Calculations on the gas-phase reaction Hf(MeCp)(NMe2)3 → Hf(MeCp)H(NMe2)2 + MeN=CH2 with ωB97M-V//PBE0-D3(BJ) (remark: not checked against measurements) yield a molar enthalpy of reaction, Δ_rH_m, at 298 K of 177.4 kJ/mol, a reaction free energy at 298 K and 1 bar of 127 kJ/mol, a reaction free energy at 500 K and 1 bar of 91 kJ/mol and a reaction free energy at 700 K and 1 bar of 54 kJ/mol.
Calculations on the conversion of Ir(acac)(CO) to IrH(acac)(NH2)(CO) by vapor-phase oxidative addition of NH3 (acac: acetylacetonate) with r²SCAN-D4//ωB97X-D3(BJ) (remark: the same calculation in ωB97M-V missed its lab check on transition metals' reaction enthalpies; a species has a lower, rearranged form) yield a H(products) − H(reactants) at 298 K of -144.0 kJ/mol.
With PBE0-D3(BJ), we obtain for the gas-phase reaction GaBr3 + HF → GaFBr2 + HBr a molar enthalpy of reaction, Δ_rH_m, at 298 K of 47.7 kJ/mol and a reaction entropy change at 298 K, 1 bar of 15 J/(mol K).
With r²SCAN-D4//PBE0-D3(BJ), we obtain for the gas-phase reaction Zn(C2H5)Cl → ZnCl + C2H5 (remark: not checked against measurements) a 298 K enthalpy of reaction of 267.0 kJ/mol.
Calculations on the gas-phase reaction B(OtBu)3 + NH3 → B(NH2)(OtBu)2 + tBuOH with ωB97M-V//PBE0-D3(BJ) (remark: not checked against measurements) yield a molar enthalpy of reaction, Δ_rH_m, at 298 K of 41.2 kJ/mol, a reaction free energy at 298 K and 1 bar of 26 kJ/mol, a reaction free energy at 500 K and 1 bar of 13 kJ/mol and a reaction free energy at 700 K and 1 bar of 0.0 kJ/mol.
With PW6B95-D3(BJ)//ωB97X-D3(BJ), we obtain for the vapor-phase ligand metathesis of TiF4 with Al(CH3)3 giving Ti(CH3)F3 and Al(CH3)2F (remark: not checked against measurements) a H(products) − H(reactants) at 298 K of -16.8 kJ/mol.
With r²SCAN-D4//PBE0-D3(BJ), we obtain for the gas-phase reaction Al(CH2CHCH2)(CH3)2 → Al(CH3)2 + CH2CHCH2 (remark: not checked against measurements) a 298 K enthalpy of reaction of 265.6 kJ/mol.
Calculations on the gas-phase protolysis Rh(acac)(cod) + HCOOH → Rh(HCOO)(cod) + Hacac (Hacac: acetylacetone (enol), acac: acetylacetonate, cod: 1,5-cyclooctadiene) with r²SCAN-D4//ωB97X-D3(BJ) (remark: the same calculation in ωB97M-V missed its lab check on transition metals' reaction enthalpies) yield a H(products) − H(reactants) at 298 K of 39.2 kJ/mol.
With r²SCAN-D4//ωB97X-D3(BJ), we obtain for the gas-phase reaction HfCl4 + SiH3NHSiH3 → Hf(N(SiH3)2)Cl3 + HCl (second reactant: a molecular model of an imide bridge; surface modeled: silicon nitride) (remark: not checked against measurements) a H(products) − H(reactants) at 298 K of 58.7 kJ/mol.
With PW6B95-D3(BJ)//ωB97X-D3(BJ), we obtain for the gas-phase reaction Mo(cyclo[CH2CHCHCHCHCHCH])(CO)2 + SiH(OSiH3)3 → MoH(cyclo[CH2CHCHCHCHCHCH])(Si(OSiH3)3)(CO)2 (second reactant: a molecular model of a hydride; surface modeled: silica) (remark: not checked against measurements; the bond is only partly broken in the product) a H(products) − H(reactants) at 298 K of -125.2 kJ/mol.
With r²SCAN-D4//ωB97X-D3(BJ), we obtain for the gas-phase abstraction reaction of AlH(CH3)2 with CH3 to give AlH(CH2)(CH3) and CH4 a H(products) − H(reactants) at 298 K of -26.0 kJ/mol.
With PW6B95-D3(BJ)//ωB97X-D3(BJ), we obtain for the gas-phase oxidative addition Ir(EtCp) + SiH2Cl2 → Ir(SiH2Cl)(EtCp)Cl (remark: the same calculation in ωB97M-V missed its lab check on transition metals' reaction enthalpies; strong spin-orbit coupling is left out) a H(products) − H(reactants) at 298 K of -325.0 kJ/mol.
Calculations on the gas-phase reaction Hf(N(CH3)2)3Cp + Si(OH)(NH2)3 → Hf(OSi(NH2)3)(N(CH3)2)3 + CpH (second reactant: a molecular model of a silanol on nitride; surface modeled: silicon nitride) with ωB97M-V//ωB97X-D3(BJ) (remark: not checked against measurements; the new group bends back onto the metal, which a surface may not allow) yield a H(products) − H(reactants) at 298 K of -14.7 kJ/mol, a Gibbs free energy of reaction at 100 °C and 1 bar of -10.4 kJ/mol, a Gibbs free energy of reaction at 200 °C and 1 bar of -8.4 kJ/mol, a Gibbs free energy of reaction at 300 °C and 1 bar of -6.0 kJ/mol and a Gibbs free energy of reaction at 400 °C and 1 bar of -3.5 kJ/mol.
Calculations on the gas-phase ligand exchange Ir(MeCp)(chd) + AlH3 → IrH(chd) + AlH2(MeCp) (chd: 1,3-cyclohexadiene) with ωB97M-V//ωB97X-D3(BJ) (remark: not checked against measurements) yield a H(products) − H(reactants) at 298 K of 162.1 kJ/mol, a Gibbs free energy of reaction at 100 °C and 1 bar of 141.8 kJ/mol, a Gibbs free energy of reaction at 200 °C and 1 bar of 136.1 kJ/mol, a Gibbs free energy of reaction at 300 °C and 1 bar of 130.3 kJ/mol and a Gibbs free energy of reaction at 400 °C and 1 bar of 124.5 kJ/mol.
Calculations on the gas-phase reaction Rh(EtCp)(chd) → Rh(cyclo[CH2CHCHCHCHCH]) + cyclo[C(CH2CH3)CHCH2CHCH] (chd: 1,3-cyclohexadiene) with RPBE//PBE0-D3(BJ) (remark: not checked against measurements; a ground state's spin is unsure) yield a 298 K enthalpy of reaction of 263.2 kJ/mol.
With CCSD(T)//ωB97X-D3(BJ), we obtain for the gas-phase protolysis MoCp(CO)2(NO) + HCl → MoCl(CO)2(NO) + CpH (remark: the same calculation in ωB97M-V missed its lab check on transition metals' reaction enthalpies) a H(products) − H(reactants) at 298 K of 115.1 kJ/mol.
With r²SCAN-D4//PBE0-D3(BJ), we obtain for the gas-phase reaction Ga(OEt)3 + NH3 → Ga(NH2)(OEt)2 + EtOH (remark: not checked against measurements) a molar enthalpy of reaction, Δ_rH_m, at 298 K of 21.7 kJ/mol.
Calculations on the gas-phase reaction La(tBu)3 → LaH(tBu)2 + Me2C=CH2 with ωB97M(2)//PBE0-D3(BJ) (remark: not checked against measurements) yield a molar enthalpy of reaction, Δ_rH_m, at 298 K of 99.4 kJ/mol.
Calculations on the gas-phase reaction Ni(tmeda)Cl2 → Ni(tmeda)Cl + Cl (tmeda: tetramethylethylenediamine) with r²SCAN+rVV10//PBE0-D3(BJ) (remark: not checked against measurements) yield a 298 K enthalpy of reaction of 373.0 kJ/mol.
With PBE0-D3(BJ), we obtain for the gas-phase reaction V(NEt2)4 → V(NHEt)(NEt2)3 + C2H4 (remark: not checked against measurements) a molar enthalpy of reaction, Δ_rH_m, at 298 K of 88.9 kJ/mol and a reaction entropy change at 298 K, 1 bar of 177 J/(mol K).
Calculations on the insertion reaction RhCl(CO)2 + SiCl2 → Rh(SiCl3)(CO)2 in the gas phase with CCSD(T)//ωB97X-D3(BJ) (remark: the same calculation in ωB97M-V missed its lab check on transition metals' reaction enthalpies) yield a H(products) − H(reactants) at 298 K of -225.2 kJ/mol.
With r²SCAN-D4//PBE0-D3(BJ), we obtain for the gas-phase reaction IrF3 → IrF2 + F (remark: not checked against measurements) a 298 K enthalpy of reaction of 325.5 kJ/mol.
With r²SCAN-D4//PBE0-D3(BJ), we obtain for the gas-phase reaction ZnH(OtBu) → Zn + tBuOH (remark: not checked against measurements) a molar enthalpy of reaction, Δ_rH_m, at 298 K of 48.4 kJ/mol.
With r²SCAN-D4//ωB97X-D3(BJ), we obtain for the gas-phase reaction of Ta((CH3)3CN)(N(CH3)2)3 with H2O to form the addition product Ta((CH3)3CNH)(N(CH3)2)3(OH) (remark: not checked against measurements) a H(products) − H(reactants) at 298 K of -98.2 kJ/mol.
Calculations on the gas-phase reaction HN(CH3)2 + Si(OCH3)(OSiH3)3 → CH3OH + Si(OSiH3)3(N(CH3)2) (second reactant: a molecular model of a methoxy group; surface modeled: silica) with PBE0-D3(BJ)//ωB97X-D3(BJ) (remark: not checked against measurements) yield a H(products) − H(reactants) at 298 K of 40.4 kJ/mol.
With r²SCAN-D4//ωB97X-D3(BJ), we obtain for the vapor-phase ligand metathesis of TiBr4 with SiH2I2 giving TiBr3I and SiH2BrI (remark: not checked against measurements) a H(products) − H(reactants) at 298 K of 1.2 kJ/mol.
With CCSD(T)//PBE0-D3(BJ), we obtain for the gas-phase reaction cyclo[C(CH3)(SiI3)CHCHCHCH] → cyclo[C(CH2)CHCHCHCH] + SiHI3 (remark: not checked against measurements) a 298 K enthalpy of reaction of 139.5 kJ/mol.
With PBE0-D3(BJ), we obtain for the gas-phase reaction Rh(EtCp)(chd) + H2 → RhH(chd) + EtCpH (chd: 1,3-cyclohexadiene) (remark: not checked against measurements) a molar enthalpy of reaction, Δ_rH_m, at 298 K of 237.1 kJ/mol and a reaction entropy change at 298 K, 1 bar of 84 J/(mol K).
Calculations on the gas-phase reaction Rh(EtCp)(cod) → Rh(EtCp) + cod (cod: 1,5-cyclooctadiene) with ωB97M-V//PBE0-D3(BJ) (remark: not checked against measurements; unsure, as CCSD(T) disagrees) yield a 298 K enthalpy of reaction of 340.0 kJ/mol.
With ωB97M-V//PBE0-D3(BJ), we obtain for the gas-phase reaction Sn(NEtMe)2 → SnH(NEtMe) + MeN=CHMe (remark: not checked against measurements) a molar enthalpy of reaction, Δ_rH_m, at 298 K of 107.2 kJ/mol, a reaction free energy at 298 K and 1 bar of 52 kJ/mol, a reaction free energy at 500 K and 1 bar of 11 kJ/mol and a reaction free energy at 700 K and 1 bar of -29 kJ/mol.
Calculations on the gas-phase reaction Rh(MeCp)(chd) + H2 → RhH(chd) + MeCpH (chd: 1,3-cyclohexadiene) with ωB97M-V//PBE0-D3(BJ) (remark: not checked against measurements) yield a molar enthalpy of reaction, Δ_rH_m, at 298 K of 233.4 kJ/mol, a reaction free energy at 298 K and 1 bar of 209 kJ/mol, a reaction free energy at 500 K and 1 bar of 192 kJ/mol and a reaction free energy at 700 K and 1 bar of 176 kJ/mol.
Calculations on the gas-phase abstraction MoO2Br2 + CH3 → MoO2Br + CH3Br with PBE0-D3(BJ)//ωB97X-D3(BJ) (remark: the same calculation in ωB97M-V missed its lab check on transition metals' reaction enthalpies) yield a H(products) − H(reactants) at 298 K of 58.6 kJ/mol.